Simulation summary

crystal, symmetry, case, method, remark, result, expt.
Sc5Rh, C2/m, gap: HSE06, an index that was given by hand, with an index that was given by hand, best focus (BF) difference between two pitches on the photomask 12.3 nm; thickness giving an optical density (OD) of 3 at a wavelength of 193 nm 68 nm; dense-line contrast of the mask 94.3 %; optical constant n of the film at a wavelength of 193 nm 1.10; film extinction coefficient at 193 nm 1.65, -
Br2 Cd3 Cl1 Sb1, No. 6, -, HSE06, -, computed smallest valence-to-conduction band separation at the same k-point 1.44 eV, -
Ge4 Hf3 Pd4, No. 71, -, "the bands' velocities (r2SCAN, with PBEsol's spin-orbit correction)", -, r2SCAN plasma energy including any spin-orbit correction 1.89 eV, -
Cu2 Rb1 Se4 Ta1, No. 40, -, r2SCAN+rVV10, -, density 5.67 g/cc; decomposition energy (negative if stable) -11 meV/atom; cohesive energy per atom 4.39 eV per atom, -
ordered CdSe₀.₂₅S₀.₇₅, No. 160, (112̄3) surface, r²SCAN, -, surface formation energy 0.6 J/m², -
Ba1 La1 Pb1, No. 139, -, r²SCAN, -, average volume per atom 41 Å^3/atom, -
InGaSeS2, Cc, -, HSE06, -, computed smallest valence-to-conduction band separation at the same k-point 2.36 eV; density 4.23 g/cc; decomposition energy (negative if stable) 34 meV/atom, -
NiV2O4(SO3)2, P-1, -, r2SCAN+U, -, maximum local magnetic moment 1.71 Bohr magnetons; μ0M 0.00 T; ferromagnetic stabilization energy relative to the lowest competing magnetic order -2 meV per magnetic atom, -
thortveitite-type magnesium pyrophosphate, -, -, HSE06, without LO-TO splitting, highest-frequency Γ mode without LO–TO splitting 1157 cm-1, -
ordered ZnTe₀.₁₂₅Se₀.₈₇₅, No. 216, (1 0 0) surface, r²SCAN, -, surface formation energy 0.6 J/m², -
rock-salt strontium oxide, -, start: r²SCAN, G0W0@r2SCAN, -, "smallest direct quasiparticle gap from G0W0 on top of r2SCAN 5.75 eV; ΔEg (direct minus fundamental, G0W0 from r²SCAN) 0.13 eV", "smallest direct gap = 5.79 eV (NaCl structure, 2 K, at X)"
Dy2 S1 Se2, No. 62, -, HSE06, 4f levels left out, computed bandgap energy 1.2 eV, -